{"formula": "hydrogen interstitial (H_i) in low-density amorphous InGaZnO4, density 4.75 g/cc", "case": "sample #8, 168 atoms", "xc": "HSE06 (relaxed in HSE06) + transition-state theory with r²SCAN prefactors", "remark": "a learned potential made the glass; the activation energy is too high, to judge by measurements", "log10 of the defect diffusion coefficient in cm²/s at 100 °C, with the Fermi level at the CBM and trapping at charge -1": -26.4, "log10 of the defect diffusion coefficient in cm²/s at 200 °C, with the Fermi level at the CBM and trapping at charge -1": -21.3, "log10 of the defect diffusion coefficient in cm²/s at 300 °C, with the Fermi level at the CBM and trapping at charge -1": -18.0, "log10 of the defect diffusion coefficient in cm²/s at 400 °C, with the Fermi level at the CBM and trapping at charge -1": -15.6}